With r2SCAN, we obtain for the (110) surface of lanthanum gold germanide La<sub>2</sub>AuGe (P4/mmm) (thickness t = 5.1 Å) a specific surface energy of 0.75 J/m^2.